First-principles data

According to r²SCAN, hexagonal Sn3In3Y10 (P-62m) has an electronic density of states N(EF) with SO coupling of 0.42 per eV per atom.
According to r²SCAN, BaPt2ZnAl (I-4m2) has an Im ε_inter at ħω = 3 eV of 10 and an Im ε_inter at ħω = 5 eV of 4.7.
At the r2SCAN+U+rVV10 shifted to the HSE06 gap level, rhombohedral MnPbLi2I6 (R3) shows an E_onset (direct absorption, α = 1/μm) of 3.57 eV, a theoretical absorption onset energy minus bandgap of 0.07 eV, an E_onset (direct absorption, α = 10/μm) of 3.78 eV, an optical absorption coefficient for vertical transitions at a wavelength of 589 nm of 0.00 per μm and an ideal solar cell efficiency η (thickness L = 0.5 μm, direct absorption) of 1.0 %.
According to r2SCAN+U, triclinic Fe3Ba2O8 (P-1) has a C44 of 34.2 GPa, a C55 of 35.7 GPa, a C66 of 61.7 GPa, a C14 of -0.7 GPa, a C15 of 7.0 GPa and a C16 of 25.8 GPa.
According to r²SCAN, Y6Mg5Ag (Cmmm) has a principal EFG component Vzz at the Ag site of 1.57 ×10²¹ V/m² and a quadrupole asymmetry parameter for silver of 0.80.
According to r2SCAN shifted to the HSE06 gap, monoclinic TlLaC2O6 (C2/c) has a RI (long-wavelength limit) of 1.78, a high-frequency relative permittivity of 3.18, a refractive index at a wavelength of 589 nm of 1.81, a birefringence Δn at long wavelengths of 0.137, a birefringence at a wavelength of 589 nm of 0.146 and an Abbe number Vd of 41.
According to r²SCAN, monoclinic Sn3Pt7 (C2/m) has an average Bader volume of Pt of 18.1 Å^3 and an average Bader volume of Sn of 14.2 Å^3.
At the r²SCAN level, cubic SnNi2Mg (Fm-3m) shows a ratio of absorption cross-section to particle volume for a small sphere suspended in water at wavelengths of 400 to 700 nm of 18 μm²/μm³ and a ratio of absorption cross-section to particle volume for a small sphere suspended in water at wavelengths of 700 to 1350 nm of 11 μm²/μm³.
According to r²SCAN, rhombohedral Ni16MgSr2 (R3m) has a n(Ni 3d) per atom summed over filled states of 8.9 and a DOS-weighted average of E − EF over occupied Ni 3d states of -2.01 eV.
According to r²SCAN, Mn2NiRh9 (P4/mmm) has a N(EF) of 1.08 per eV per atom.
At the r²SCAN level, hexagonal Al2ZrB6 (P6/mmm) shows a principal EFG component Vzz at the Zr site of 0.36 ×10²¹ V/m², a quadrupole asymmetry parameter for zirconium of 0.00, a modulus of the zirconium nuclear quadrupole coupling e²Qq/h of 1.53 MHz, a highest-frequency Zr NQR line of 0.459 MHz, a principal EFG component Vzz at the Al site of 0.76 ×10²¹ V/m² and a quadrupole asymmetry parameter for aluminum of 0.00.
At the HSE level, orthorhombic MgBaAs2 (Fmm2) shows a theoretical energy gap of 0.0 eV.
According to r²SCAN, BaPd2Si (R-3m) has a first-neighbor distance r(Pd–Si) of 2.53 Å and a first-neighbor distance r(Ba–Pd) of 3.37 Å.
At the r²SCAN level, rhombohedral CrBaLi3N3 (R-3) shows a ΔE_hull of 54 meV per atom, a cohesive energy per atom of 3.84 eV atom⁻¹ and a theoretical density of 4.21 g/cm^3.
According to r²SCAN, orthorhombic Au2MgSc3 (Pmc21) has an unscreened Drude ħω_p of 2.36 eV, a lowest principal unscreened plasma frequency of 1.83 eV, a lowest plasmon energy of 12.37 eV, a plasmonic quality factor −ε1/ε2 at 633 nm of 0.02, an αs (opaque sample) of 46 % and a visible light transmission (VLT) through a 10 nm film of 32 %.
According to r²SCAN, hexagonal CoSrOSe (P63mc) has a hole effective mass in the ab plane of 4.2 mₑ and a hole eff. mass (c direction) of 14 mₑ.
At the r²SCAN level, tetragonal InTaHf2 (P4/mmm) shows a plasma frequency ωp of 4.31 eV, an rms Fermi velocity ⟨v_F²⟩^(1/2) of 4.35 ×10⁵ m/s, a ρ0 × λ of 12.2 ×10⁻¹⁶ Ω m², an ωp,min of 2.98 eV, a plasma frequency along the direction where it is highest of 4.85 eV and a ρλ product along the best axis of 10.0 ×10⁻¹⁶ Ω m².
According to HSE, monoclinic MnCaTlCl5 (C2/c) has a theoretical energy gap of 5.4 eV.
At the r2SCAN+U level, monoclinic PuGaK2Br6 (P21/c) shows an average Bader volume of K of 23.1 Å^3, an average Bader volume of Ga of 24.3 Å^3, an average Bader volume of Pu of 21.5 Å^3 and an average Bader volume of Br of 43.4 Å^3.
At the r²SCAN level, orthorhombic In2IrMg (Cmcm) shows an average Bader charge of Mg of 1.57 e, an average Bader charge of Ir of -2.00 e and an average Bader charge of In of 0.22 e.
According to r²SCAN, tetragonal Cu4SrSb2 (P42/mnm) has a plasma frequency ωp of 3.57 eV, an rms Fermi velocity ⟨v_F²⟩^(1/2) of 5.78 ×10⁵ m/s, a ρ0 × λ of 24.0 ×10⁻¹⁶ Ω m², an ωp,min of 3.18 eV, a plasma frequency along the direction where it is highest of 4.24 eV and a ρλ product along the best axis of 17.2 ×10⁻¹⁶ Ω m².
At the r²SCAN level, orthorhombic Cr2TeSe2 (Immm) shows a B0 of 59 GPa.
According to r2SCAN+rVV10, C22H24Cd2N6O14 (P-1) has an electron band mass of 8.30 mₑ.
According to r2SCAN+rVV10, triclinic AlHI (P-1) has a ΔHf of -0.3 eV atom⁻¹.